{"formula": "F6KRe", "sg": "Fm-3m", "xc": "SevenNet-0 (machine-learned potential)", "elastic constant C11 [GPa]": 29.17, "elastic constant C12 [GPa]": 10.66, "elastic constant C44 [GPa]": 0.26}
{"formula": "CaCuF6", "sg": "R-3", "xc": "SevenNet-0 (machine-learned potential)", "elastic constant C11 [GPa]": 20.23, "elastic constant C12 [GPa]": -3.04, "elastic constant C13 [GPa]": 15.38, "elastic constant C33 [GPa]": 40.63, "elastic constant C44 [GPa]": 18.50}
{"formula": "GeLaN2O2Sc", "sg": "P3m1", "xc": "DFT-PBEsol", "remark": "doubtful: the cell is unstable against strain in DFT", "elastic constant C11 [GPa]": 136.5, "elastic constant C12 [GPa]": 88.39, "elastic constant C13 [GPa]": 84.64, "elastic constant C33 [GPa]": 240.9, "elastic constant C44 [GPa]": -15.90}
{"formula": "SnZr3", "sg": "P63/mmc", "xc": "hybrid DFT (HSE06)", "remark": "doubtful: the cell is unstable against strain in DFT", "elastic constant C11 [GPa]": 37.26, "elastic constant C12 [GPa]": 226.1, "elastic constant C13 [GPa]": 68.53, "elastic constant C33 [GPa]": 205.6, "elastic constant C44 [GPa]": 39.12}
{"formula": "NiV", "sg": "Pm-3m", "xc": "DFT (LDA)", "remark": "doubtful: the cell is unstable against strain in DFT", "elastic constant C11 [GPa]": 137.0, "elastic constant C12 [GPa]": 285.2, "elastic constant C44 [GPa]": 57.97}
{"formula": "AgAl5CuRh", "sg": "P3m1", "xc": "MACE-MPA-0 (machine-learned potential)", "elastic constant C11 [GPa]": 160.2, "elastic constant C12 [GPa]": 94.70, "elastic constant C13 [GPa]": 53.42, "elastic constant C33 [GPa]": 181.2, "elastic constant C44 [GPa]": 19.52}
{"formula": "Mn7Ni", "sg": "Im-3m", "xc": "PET-OMat-S (machine-learned potential)", "elastic constant C11 [GPa]": 35.58, "elastic constant C12 [GPa]": 37.12, "elastic constant C44 [GPa]": 100.9}
{"formula": "PtRu", "sg": "Pm-3m", "xc": "PET-OMAD-S (machine-learned potential)", "remark": "doubtful: the cell is unstable against strain in DFT", "elastic constant C11 [GPa]": 119.6, "elastic constant C12 [GPa]": 358.7, "elastic constant C44 [GPa]": 199.9}